{"compound": "hafnon (hafnium silicate)", "system": "Zr substitutional on Hf (Zr_Hf)", "method": "DD-RSH-CAM", "emission linewidth at room temperature for hole capture by the -1 charge state [eV]": 0.74}
{"compound": "a-InGaZnO (In:Ga:Zn = 3:1:2)", "system": "Ga atom (bonded to 4 O; to 5 O without the defect; 2.28 Å from the defect) at an O vacancy holding two H (charge 0; as two H on metals; the missing O was bonded to 2 In, 1 Ga and 1 Zn; nearest metals In at 2.1 Å, In at 2.1 Å, Ga at 2.3 Å, Zn at 2.8 Å and Ga at 3.3 Å)", "method": "DFT-r2SCAN", "remark": "not checked against measurements; a learned potential made the glass; includes a lasting rearrangement of the glass; with the core hole its sign may differ", "initial-state Ga 1s core-level shift (CLS) from the mean Ga binding energy in the defect-free film [eV]": 0.17, "initial-state ΔBE(Ga 1s) vs. the same atom without the defect [eV]": 0.05}
{"compound": "W(110) (clean surface)", "system": "reaction Mo(cht)(CO)3 → C10H7MoO3* + H* (by C-H scission; Mo(cht)(CO)3 = tricarbonyl(cycloheptatriene)molybdenum) at a full inhibitor layer of (dimethylamino)trimethylsilane (bound by SiMe3(NMe2) → SiC5H14N* + ½ H2; 2.0 per nm²), less one molecule per cell,, 1.48 nm² cell", "method": "r2SCAN+rVV10", "remark": "an unconfirmed saddle; other bonds change too", "reacting C···H separation at the transition state [angstrom]": 1.51, "reacting H···W separation at the transition state [angstrom]": 1.82, "reacting C···W separation at the transition state [angstrom]": 2.25}
{"compound": "hydroxylated m-ZrO₂(1̄11) slab carrying 4.5 bridging OH per nm²", "system": "reaction O-H* + Zr(NMe2)4 → O-Zr(NMe2)3* + HNMe2 (Zr(NMe2)4 = tetrakis(dimethylamido)zirconium), 1.33 nm² cell, gas at 10 Pa", "method": "transition-state theory on ωB97M-V//r2SCAN+rVV10", "remark": "r2SCAN+rVV10 missed its lab check on sticking probabilities; a lower path may exist; includes a rearrangement of the surface", "Arrhenius activation energy of the reaction from the adsorbed state at 250 °C [eV]": 0.55, "log10 of the forward rate constant from the adsorbed state (s⁻¹) at 250 °C": 8.1}
{"compound": "aqueous cleavage of the Si-O bond of SiF3-OB(OH)3⁻ (a cluster model of borosilicate glass) by HF with H3O⁺", "system": "3 further explicit waters, etchant at 1 mol/L, its parts already together, associative path", "method": "ωB97M-V/C-PCM//B3LYP-D4", "remark": "this method missed its lab check; the change with temperature is unreliable", "per-bond log10 TST rate (rate in s⁻¹) for 1 M preassociated etchant at T = 80 °C": 8.5}
{"compound": "monoclinic (P21/c) ZrO2 with Al on 3.12% of the cation sites, Gd on 3.12% of the cation sites and compensating vacancies on 1.56% of the O sites", "system": "stress-free, one quasi-random Zr30AlGdO63 cell", "method": "DFT-r2SCAN", "remark": "not checked against measurements", "tr(ε∞)/3": 4.78}
{"compound": "gas-phase ion-pair formation e⁻ + Hf(EtCp)(NMe2)3 → Hf(EtCp)(NMe2)2⁺ (rearranged) + NMe2⁻ + e⁻", "method": "r2SCAN-D4//ωB97X-D3(BJ)", "remark": "not checked against measurements", "0 K thermochemical threshold energy [eV]": 8.13}
{"compound": "alpha-quartz silica", "space_group": "No. 154", "system": "Au interstitial (Auᵢ), charge +1, atom: Au with 2 O at 2.07 Å, part of the defect", "method": "HSE06 ΔSCF on r2SCAN geometries", "remark": "such values missed their lab check, which had only other elements; the frozen core may make Au's shifts too large", "Au 4f BE shift referenced to the gold-on-silicon defect with charge -3 [eV]": 5.44}
{"compound": "an adlayer of C6H6 on Si-terminated hexagonal MoSi2(10-11)", "system": "1.07 nm² cell", "method": "RPBE//rev-vdW-DF2", "remark": "not checked against measurements; a forced packing, past saturation", "average E_ads at 2.8 adsorbates/nm², negative for exothermic adsorption [eV]": 1.44}
{"compound": "amorphous Si3N4 with 4.3 NH2 and 4.3 NH per nm²", "system": "HfCl4 adsorbed on a full inhibitor layer of butanal (bound by butanal → C4H8O*; 0.9 per nm²), 1.16 nm² cell", "method": "transition-state theory on rev-vdW-DF2//r2SCAN+rVV10", "remark": "not checked against measurements; one patch of a glass that a learned potential made; the slab has a lower form; with estimated vibrations", "Arrhenius activation energy of molecular desorption at 250 °C [eV]": 1.64, "log10 of the molecular desorption rate constant in s⁻¹ at 150 °C": -0.8, "log10 of the molecular desorption rate constant in s⁻¹ at 250 °C": 3.0, "log10 of the molecular desorption rate constant in s⁻¹ at 350 °C": 5.5}
{"compound": "BH on Mo(321)", "system": "1.11 nm² cell", "method": "r2SCAN+rVV10//rev-vdW-DF2", "E_f per adsorbate at 16.2 nm⁻² (average, referenced to BH₃(g) and H₂(g)) [eV]": -1.91, "E_f per adsorbate at 21.6 nm⁻² (average, referenced to BH₃(g) and H₂(g)) [eV]": -1.71, "E_f per adsorbate at 22.5 nm⁻² (average, referenced to BH₃(g) and H₂(g)) [eV]": -1.67, "E_f per adsorbate at 23.4 nm⁻² (average, referenced to BH₃(g) and H₂(g)) [eV]": -1.64}
{"compound": "polar orthorhombic (Pca21) ZrO2 with Si on 3.12% of the cation sites and uncompensated vacancies on 3.12% of the O sites", "system": "stress-free, one quasi-random Zr31SiO62 cell, single domain, axis 1 the long one and 3 along the polarization as counted from fluorite", "method": "DFT-HSE06", "remark": "not checked against measurements", "elastic constant C44 [GPa]": 82, "elastic constant C55 [GPa]": 71, "elastic constant C66 [GPa]": 100}
{"compound": "parallel bilayer of GaSe-type AlS on H-MoTe2 in AbA CaaC stacking", "system": "sites lettered from the bottom, anions in capitals, strained to a common lattice", "method": "optB86b-vdW", "remark": "not checked against measurements; sensitive to the choice of valence shells", "energy relative to AbA BccB stacking [meV per unit cell]": 9.09, "perpendicular distance between facing atomic planes of neighbouring layers [angstrom]": 3.397}
{"compound": "a 4-atom Cu cluster on bare MgO(100)", "system": "lowest form found, unreacted with the surface", "method": "r2SCAN+rVV10", "remark": "this method missed its lab check", "energy per atom to break the cluster up completely into isolated adatoms on the surface [eV]": 1.03, "energy to remove one atom from the cluster as an isolated adatom [eV]": 1.63, "energy per atom relative to the bulk metal [eV]": 1.74, "Eb = (E_slab + n E_atom − E_cluster/slab)/n [eV]": 2.39, "fragmentation energy into adsorbed clusters of 2 and 2 atoms [eV]": 1.44}
{"compound": "second transition state in the aqueous cleavage of the Si-O bond of Si(OH)3-OPO(OH)2 (a cluster model of phosphosilicate glass) by HF2⁻", "system": "3 further explicit waters, etchant at 1 mol/L, associative path; at this point: Si-O breaks", "method": "ωB97M-V/SMD//B3LYP-D4", "Si-O Wiberg bond order (bond to the leaving group)": 0.25, "IAO atomic charge at the Si centre [e]": 1.94, "partial charge on the leaving oxygen from intrinsic atomic orbital analysis [e]": -0.99}
{"compound": "reactant-complex minimum on the gas-phase potential energy surface for HfCl₄ + HOSiH₂OSiH₂OH → Hf(OSiH₂OSiH₂OH)Cl₃ + HCl", "system": "singlet; path: direct proton transfer from the second OH; second reactant: a molecular model of a pair of neighbouring silanols; surface modeled: silica", "method": "PBE0-D3(BJ)//ωB97X-D3(BJ)", "remark": "not checked against measurements", "enthalpy minus the summed enthalpies of the isolated reactants, all at 298 K [kJ mol⁻¹]": -114.5}